Calculated properties

We ran r2SCAN on Sr$_2$Ag$_2$O$_3$ [P$\bar{1}$, no. 2] and found that its calculated smallest direct gap is 2.51 eV.

When the (10-10) surface of FeIn2AlO6 [P-6m2] is calculated with r2SCAN+U, the surface energy per unit area is 1.21 J m⁻².